MACE-MPA-0 (machine-learned potential) gives Fe4NiPd3B8 (space group Cm, no. 8) a formation energy of -0.2 eV/atom.